Calculated properties

BaSiH₄ in Pnma, orthorhombic
functional: hybrid DFT (HSE06)
calculated min. direct gap: 2.37 eV

LiMgOF in P6̄m2, hexagonal
functional: hybrid DFT (HSE06)
calculated min. direct gap: 6.54 eV